Simulation summary

Fm-3m Na2S(111) on P-3m1 BaMg2As2(0001) by r²SCAN+rVV10 => W_sep 0.997 J/m^2, smallest cross-interface atomic separation 2.59 Å, interface dipole -1.76 eV
Fm-3m BaS(100) on Pnna GeAsSe(001) by r²SCAN+rVV10 => W_sep 0.346 J/m^2, smallest cross-interface atomic separation 3.29 Å, interface dipole -0.528 eV
InₓGa₁₋ₓAs (x = 0.875)/In₀.₂₅Al₀.₇₅As₀.₅₆₂₅Sb₀.₄₃₇₅ interface, strained to In₀.₆₂₅Al₀.₃₇₅As (001) by HSE06 with spin–orbit coupling => conduction band offset of the second layer with respect to the first layer 1.17 eV, valence band offset of the first layer with respect to the second layer 0.00151 eV, theoretical band gap of the first layer 0.362 eV, theoretical band gap of the second layer 1.53 eV
TiO₂(112) (I4₁/amd) on top of Cu₃NbSe₄(110) (P4̄3m) by r²SCAN+rVV10 with HSE06 band edges => valence band offset of the film with respect to the substrate -2.91 eV, conduction band offset of the film with respect to the substrate -1.46 eV
P42/nmc ZrO2(100) on R-3m GaGeTe(0001), fit 2 by r²SCAN+rVV10 with HSE06 band edges => valence band offset of the film with respect to the substrate -2.15 eV, conduction band offset of the film with respect to the substrate 2.74 eV
Ge₁₋ₓSnₓ (x = 0.125)/Si interface, strained to Si₀.₀₃Ge₀.₉₇ (001) by HSE06 with spin–orbit coupling => conduction band offset of the second layer with respect to the first layer -0.686 eV, valence band offset of the first layer with respect to the second layer 0.792 eV, theoretical band gap of the second layer 0.486 eV
BaSnO₃(100) (Pm3̄m) grown on TeO₂(101) (P4₁2₁2) by r²SCAN+rVV10 => W_sep 1.25 J/m^2, smallest cross-interface atomic separation 2.03 Å, interface dipole -0.263 eV
NaCl(100) (Fm3̄m) grown on SnTe(100) (Fm3̄m) by r²SCAN+rVV10 => W_sep 0.242 J/m^2, smallest cross-interface atomic separation 3.42 Å, interface dipole -0.0425 eV
Mg₂HfInB₄ [P6̄m2, no. 187] by DFT-r2SCAN => density 6.27 g/cc, cohesive energy (E_coh) 5.08 eV per atom, electronic density of states at the Fermi level N(E_F) 0.105 per eV per atom
LiBr(100) (Fm3̄m) grown on MgSe(100) (Fm3̄m) by r²SCAN+rVV10 => W_sep 0.693 J/m^2, smallest cross-interface atomic separation 2.66 Å, interface dipole -0.543 eV
Li(100) (Im3̄m) grown on Fe₃Al₂Si₄(010) (Cmcm) by r²SCAN+rVV10 => W_sep 2.28 J/m^2, smallest cross-interface atomic separation 2.38 Å, CPD -2.07 eV
P63/mmc La(0001) on Fm-3m CaO(100) by r²SCAN+rVV10 with HSE06 band edges (remark: this method failed a lab check: a barrier's change between two metals on one substrate) => Φ_Bn 1.00 eV, Φ_Bp 4.31 eV